Pt2AuCu [P63/mmc] / HSE06 / theoretical band-gap energy 0.00 eV
rhombohedral Hf2MgC [R-3m] / r²SCAN-L / theoretical band-gap energy 0.00 eV
hexagonal FeMn [P-6m2] / HSE06 / theoretical band-gap energy 0.00 eV
(100) tetragonal In2AuNi2 surface [P4/mbm], film thickness 13.7 Å / HSE06 / theoretical band-gap energy 0.00 eV